PET-OMat-S (machine-learned potential) predicts that manganese cobalt nickel telluride (MnCoNi2Te8) in C2/m (remark: not the ground state; doubtful: it includes the strain energy of another functional's geometry) has an E_mix (ref. CoNiTe4 and MnNiTe4, both P2/m) of 6.597 meV/atom.